1. *CH3C(CH3)N → *CH3C(CH2)N + *H on CoSi2(111) (Si-terminated): rev-vdW-DF2 C-H distance in the transition state (breaking bond) 1.62 Å, magnitude of the transition state's imaginary frequency (rigid slab) 1217 cm-1, net Bader charge on the adsorbate in the transition state -1.05 e, zero-point correction to the forward barrier -0.18 eV
2. H loss from cyclo[CCHCHCHCH]* to the surface, giving cyclo[CCCHCHCH]* + H*, on Rh(211): optB88-vdW//rev-vdW-DF2 (remark: not checked against measurements) reaction energy (each species adsorbed separately) 0.27 eV
3. Sr-doped tetragonal (P42/nmc) Hf0.5Zr0.5O2 with Sr on 3.12% of cation sites and compensating vacancies on 1.56% of O sites, in-plane cell vectors of the polar phase's (001) plane scaled by +1% biaxial strain, own orientation of lowest energy, one special quasi-random Zr16Hf15SrO63 cell: DFT (LDA) (remark: not checked against measurements; the tetragonal cell is distorted, and is tetragonal only on average) shortest edge of the pseudocubic cell 5.030 Å, middle edge of the pseudocubic cell 5.053 Å, longest edge of the pseudocubic cell 5.259 Å
4. gaseous MnMe(CO)2, name: dicarbonyl(methyl)manganese: PBE0-D3(BJ)//ωB97X-D3(BJ) (remark: not checked against measurements) vertical ionization energy 7.08 eV, adiabatic ionization energy 6.63 eV, vertical electron affinity 0.99 eV, adiabatic electron affinity 1.37 eV, anion vertical detachment energy 1.81 eV
5. neutral Ne atom interacting with a neutral Cl atom in vacuum, for the lowest-energy unrestricted determinant found: scalar-relativistic r2SCAN expectation value of S² (1.5 Å apart) 0.75, expectation value of S² (1.6 Å apart) 0.75, expectation value of S² (1.8 Å apart) 0.76, expectation value of S² (2 Å apart) 0.76, expectation value of S² (2.2 Å apart) 0.76, expectation value of S² (2.4 Å apart) 0.76
6. amorphous HfO2 with 6.7×10¹⁴ OH/cm², reaction C2H5* → C2H4 + H* at a full inhibitor layer of iodoethane (bound by EtI → C2H5* + I*; 1.7 per nm²), lateral cell area: 1.19 nm²: r2SCAN+rVV10 (remark: one patch of a glass that a learned potential made) H-O distance at the transition state (a bond that the reaction forms) 1.34 Å, O-C distance at the transition state (a bond that the reaction breaks) 2.17 Å, C-H distance at the transition state (a bond that the reaction breaks) 1.29 Å, lower bound on the transition state's imaginary frequency 810 cm-1, zero-point correction to the activation barrier -0.13 eV
7. indium gallium oxide (amorphous, 1 In per 1 Ga), In atom (neighbours O at 2.13, 2.13, 2.21, 2.21 and 2.30 Å; nearest metal Ga at 3.12 Å; 4.55 Å from the defect) at an O vacancy (charge +1; the missing O was bonded to 3 Ga; nearest metals Ga at 1.8 Å, Ga at 2.5 Å, Ga at 2.7 Å, In at 3.0 Å and Ga at 3.3 Å): LAK on r2SCAN geometries (remark: a learned potential made the glass; it may ionize in a larger cell; this form is never the stable one in HSE06) net s spin on the atom (in its PAW sphere) 0.004 electrons, net p spin on the atom (in its PAW sphere) 0.001 electrons, net d spin on the atom (in its PAW sphere) 0.000 electrons
8. the reaction Ru(CH3C(O)CHC(CH2)O)(acac)2* → Ru(acac)2* + CH3C(O)CHC(CH2)O* on Ru(0001) precovered with 15.7 Si per nm², 1.59 nm² cell, acac: acetylacetonate: r2SCAN+rVV10//rev-vdW-DF2 (remark: the same calculation in rev-vdW-DF2 missed its lab check on clean surfaces' barriers; the search may have missed a lower arrangement of the layer) activation barrier from the adsorbed reactant 0.38 eV, reverse activation barrier from the separately adsorbed products 2.83 eV
9. Cu native-oxide surrogate, Cu2O(100) with 5.6 bridging OH per square nanometer, reaction O-H* + HfI4 → O-HfI3* + HI, lateral cell area: 1.43 nm²: r2SCAN+rVV10 length of the new Hf-O bond in the product 1.89 Å
10. non-crystalline In–Ga–Zn oxide with [In]:[Ga]:[Zn] = 3:1:1, O atom (bonded to 3 In and 1 Zn; 3.33 Å from the defect) at an O vacancy (charge 0; the missing O was bonded to 2 In and 2 Zn; nearest metals In at 1.8 Å, Zn at 2.0 Å, Zn at 2.1 Å, In at 2.4 Å and Zn at 3.2 Å): HSE06 on r2SCAN geometries (remark: such values missed their lab check; a learned potential made the glass) quadrupole coupling C_Q of ¹⁷O 2.30 MHz
11. 2H-AlN, Se-for-N substitution, defect charge of +1: DFT-HSE06 on-site force constant of Se (softest direction) 18.6 eV/Å², on-site force constant of Se (intermediate direction) 19.7 eV/Å², on-site force constant of Se (stiffest direction) 19.7 eV/Å²
12. gaseous WO2(NH2)2, name: diamidodioxotungsten: binary-encounter-Bethe (BEB) theory on Hartree-Fock orbitals with an ωB97M-V threshold (remark: not checked against measurements; Hartree-Fock's electronic state may differ from DFT's) total electron-impact ionization cross section at 12 eV 0.207 Å², total electron-impact ionization cross section at 15 eV 0.926 Å², total electron-impact ionization cross section at 20 eV 3.04 Å², total electron-impact ionization cross section at 30 eV 6.59 Å², total electron-impact ionization cross section at 50 eV 9.91 Å², total electron-impact ionization cross section at 70 eV 11.0 Å²
13. acid dissociation [TaO(OH)3(H2O)2] ⇌ [TaO(OH)4(H2O)]⁻ + H⁺ in water: ωB97M-V/C-PCM//B3LYP-D4 with no outer waters and a literature proton hydration energy (remark: the same calculation in ωB97M-V/SMD missed its lab check) pKa at 25 °C 3.9
14. gas-phase reaction SiMe2(OH)2 → SiMe(OH)2 + Me: PBE0-D3(BJ) bond dissociation enthalpy at 298 K 383.5 kJ/mol, reaction entropy at 298 K and 1 bar 172 J/(mol K)
15. gas-phase dissociation SnHMe → SnH + CH3: PBE0-D3(BJ)//ωB97X-D3(BJ) (remark: not checked against measurements) bond dissociation energy at 0 K 2.26 eV
16. non-crystalline In–Ga–Zn oxide with [In]:[Ga]:[Zn] = 1:1:2, Zn atom (bonded to 4 O; 3.88 Å from the defect) at an O vacancy holding one H (charge +1; as H on metal; the missing O was bonded to 3 In and 1 Zn; nearest metals Zn at 1.9 Å, In at 2.2 Å, In at 2.3 Å, In at 2.7 Å and Zn at 3.6 Å): HSE06 on r2SCAN geometries (remark: such values missed their lab check; a learned potential made the glass; includes a lasting rearrangement of the glass) quadrupole coupling C_Q of ⁶⁷Zn 21.6 MHz